Simulation summary

crystal	symmetry	case	method	remark	result
SiHOCH(CH3)2 adspecies on the Si termination of C54 TiSi2(111)	-	-	RPBE//rev-vdW-DF2	the same calculation in rev-vdW-DF2 missed its lab check	formation energy referenced to gas-phase CH4, H2O, SiH4 and H2 2.01 eV
a-InGaZnO4 (cooling rate 3 K/ps)	-	Zn atom (neighbours O at 1.95, 1.98, 2.04 and 2.08 Å; nearest metal Ga at 3.18 Å), pristine, quenched model 8	LAK ΔSCF on r2SCAN geometries	not checked against measurements; a learned potential made the glass	Zn 2p core-level shift (CLS) from the mean Zn binding energy in the pristine film 0.11 eV
diamond-cubic Ge	Fd-3m	interstitial Cl, in the lowest form on its migration path	DFT-r2SCAN	a rival form or path lies close; this method missed its lab check	relaxation volume ΔV_rel of the +1 charge state, Fermi energy at the valence band edge 28.4 Å³; defect relaxation volume in charge state +1 at EF = E_CBM 35.9 Å³
pre-reaction complex of the gas-phase ligand exchange AlF3 + SiH2Cl2 → AlClF2 + SiH2ClF	-	2S+1 = 1	ωB97X-D3(BJ)	-	S_rel (298 K, 1 bar, separated reactants as zero) -146.9 J/(mol K); net charge of the first reactant fragment from Hirshfeld population analysis -0.27 e
tetragonal (P42/nmc) ZrO2 with Ca on 3.12% of the cation sites and compensating vacancies on 1.56% of the O sites	-	clamped to the polar phase's (111) plane at +3% biaxial strain, in its own lowest orientation, one quasi-random Zr31CaO63 cell	HSE06 on r2SCAN+rVV10 geometries	not checked against measurements; the tetragonal cell is distorted, and is tetragonal only on average	calculated bandgap (counting any defect levels) 5.26 eV
amorphous In-Ga-Zn oxide (In:Ga:Zn = 4:2:3)	-	O atom (bonded to 2 In, 1 Ga and 1 Zn; to 2 In and 1 Zn without the defect; 3.08 Å from the defect) at an O vacancy (charge +2; the missing O was bonded to 4 In; nearest metals In at 2.3 Å, In at 2.3 Å, In at 2.6 Å, In at 2.6 Å and In at 3.3 Å)	DFT-r2SCAN	not checked against measurements; a learned potential made the glass; without the cell's charged background, about 0.2 eV higher per unit of positive charge; with the core hole its sign may differ	ΔEB(O 1s, initial state) with respect to the pristine-film O average -0.04 eV; O 1s binding energy shift in the initial-state approximation, relative to the same atom without the defect 0.46 eV
ruthenium monosilicide	Pm-3m	(210) facet, outer planes as cut: Ru/Si/Ru/Si at depths of 0.0/0.7/1.3/2.0 Å	optB88-vdW//rev-vdW-DF2	not checked against measurements	E_surf (at mid-range chemical potentials) 2.24 J/m2
LiF surface with (100) orientation	-	top Li atom (originally bonded to 5 F) carrying 1 NH3, 1.18 nm² supercell	r2SCAN+rVV10	-	atoms-in-molecules (AIM) Bader charge of Li 0.91 e; sum of the Bader charges of the ligands 0.01 e; outward shift of the Li atom 0.24 Å; shortest lithium–surface bond length 1.99 Å; number of unbroken bonds between the Li atom and the surface 5
Cr on W's site beside an adatom of H in free-standing monolayer 2H-WS2	-	-	rev-vdW-DF2	-	q at EF = E_VBM + Eg/2 0.00 e
bare CoSi2(111) slab whose topmost trilayer is Si–Co–Si	-	C atom (bonded to 3 H and Si; one of 2 alike) of intact adsorbed SiMe2(NMe2)2, coverage 0.91 × 10¹⁴ cm⁻²	r2SCAN+rVV10	-	d(C–H) 1.09 Å; d(C–Si) 1.86 Å; vertical distance above the highest heavy atom of the adsorbate-free surface 3.0 Å
thermal ALD of Ru on Ru(0001) from Ru(C6H6)(tmm), then HI, then H2	-	doses: 10 Pa for 2 s then 100 Pa for 10 s then 100 Pa for 10 s, with 5 s purges, tmm: trimethylenemethane	a mean-field microkinetic model on r2SCAN+rVV10//rev-vdW-DF2 (worse than guessing on published processes)	this model missed its lab check; the model has no sink for the precursor's carbon, so any that stays limits growth; self-limited growth, with solid C favoured	net Ru GPC at 300 °C 2.6 atoms/nm²
wurtzite aluminum nitride	-	migration of the C interstitial, path: the lowest for long-range travel within one plane, charge +2	DFT-HSE06	a rival form or path lies close; not checked against measurements	ΔVm (> 0 if the migration barrier rises under compression) -3.9 Å³; biaxial strain sensitivity of the activation energy for migration, (001) plane, tension positive 130 meV/%; minimum strain derivative of the migration barrier over orientations, uniaxial stress along [100] (tensile strain positive) -26 meV/%; (∂Em/∂ε)_max over orientations, uniaxial stress along [100], tension positive 131 meV/%
Nb in place of Hf at the 180° domain wall on (100) in polar orthorhombic (Pca21) HfO2	-	with the tetragonal pattern kept and the polar layers in register, charge +1, defect at (0, 0, 0) of the non-polar parent's cell, one defect per 51 Å² of wall	HSE06 on r2SCAN+rVV10 geometries	not checked against measurements; the fixed cell favours places midway through a step; uncorrected for its images' field, which can attract the wall	E_bind (defect–wall, positive when attractive) 0.082 eV
otherwise H-covered Si(001)-2×1	-	reaction GeCl2(g) → GeCl2* (addition to dangling bonds; the Ge atom bridges the two sites) at the two atoms of one dimer (bare Si and bare Si), 2.36 nm² cell	transition-state theory on RPBE//r2SCAN+rVV10	r2SCAN+rVV10 missed its lab check on barriers; a barrierless path may exist; a lower path may exist	log10 r (r in s⁻¹ per free site), from the gas phase at 1 Torr and 1000 °C 1.9; log10 k_ads→TS (k in s⁻¹) at 400 °C 3.5; log10 k_ads→TS (k in s⁻¹) at 600 °C 5.7; log10 k_ads→TS (k in s⁻¹) at 800 °C 7.0; log10 k_ads→TS (k in s⁻¹) at 1000 °C 7.9
Ca-doped, O-deficient tetragonal HfO2 (P42/nmc) with Ca on 3.12% of cation sites and compensating vacancies on 1.56% of O sites	-	on a (001) polar-phase template at -1% epitaxial strain, in its own energetically favored orientation, one Hf31CaO63 quasirandom configuration	r2SCAN+rVV10	this method missed its lab check; linear only in small fields; functionals disagree widely	orientationally averaged static dielectric constant, clamped cell 64.5; static relative permittivity perpendicular to the film plane, strain held fixed, 4-fold axis lying in the plane 94.7; lowest principal static dielectric constant at constant strain 18.5; middle principal static relative permittivity at fixed strain 77.9; largest eigenvalue of the static dielectric tensor at fixed strain 97.0
an interstitial O2 molecule in amorphous In-Ga-Zn oxide (In:Ga:Zn = 3:1:1)	-	at a site beside a void where it rests at charge 0 as a triplet O2 molecule, with O bonded to no metal, and O bonded to no metal, Fermi level at the conduction band minimum, against O2 gas	DFT-r2SCAN	a learned potential made the glass; not checked against measurements, and a related check on crystals missed; without dispersion; one site in one model; in a larger cell the conduction band may take its electrons	E_form, charge state -1 0.54 eV